PET-OMAD-S (machine-learned potential) run on ZnGa₂SiAs₄ in I-42m, #121, ε_biax = +2% in the (100) plane, all other strains zero finished: ΔE vs. the undeformed cell = 8.076 meV per atom, average in-plane stress (tensile positive) = 2.806 GPa
HSE06+BSE run on rubidium tantalate (RbTaO₃) in Cmmm, #65, using the KTaO₃ cell parameters finished: n at 589 nm including e–h interaction = 2.267
r²SCAN run on Cs₂VI₃F in Immm, #71, [010] axis strained uniaxially by +1% finished: lowest optical phonon frequency at Γ (imaginary shown as negative) = 27.17 cm⁻¹
r²SCAN run on dilithium peroxide (LiO) in P-6m2, #187 finished: mean high-frequency relative permittivity = 2.739, mean long-wavelength refractive index = 1.655, Δn (n_e − n_o) = 0.291
MACE-MPA-0 (machine-learned potential) run on YScAs₂O₈ in I-4m2, #119 finished: elastic stiffness c44 = 62.93 GPa, ν (Hill average) = 0.307, longitudinal sound velocity v_l (polycrystalline) = 6.920 km/s, polycrystalline shear wave velocity = 3.654 km/s, θ_D from elastic constants = 518.1 K
PBEsol run on NbSbO₅ in P4/n, #85 (remark: doubtful: two programs disagree under PBEsol) finished: average κ_L at 300 K = 3.691 W/m-K, κ_L (⊥ c, 300 K) = 3.729 W/m-K, phonon thermal conductivity along the c-axis at 300 K = 3.615 W/m-K, orientation-averaged phonon thermal conductivity at 300 K for isotopically pure material = 3.695 W/m-K, Δn (n_e − n_o) = -0.051
PBEsol run on AuGaSiSe₄ in I-4, #82 finished: formation energy from the elements = -0.4 eV per atom
rVV10 run on TiMoS₃Se in P3m1, #156 finished: elastic stiffness c33 = 53.33 GPa, elastic stiffness c44 = 7.79 GPa, ν (Hill average) = 0.290